At the r2SCAN meta-GGA level, hexagonal NdO3H3 shows a me* (∥ ab) of 0.63 m_e and a c-axis electron effective mass of 0.56 m_e.
At the r2SCAN meta-GGA level, Ba6Er2Ga4O15 in P2/c shows a minimum Ga–O interatomic distance of 1.80 angstrom, a minimum Er–O interatomic distance of 2.19 angstrom and a minimum Ba–O interatomic distance of 2.51 angstrom.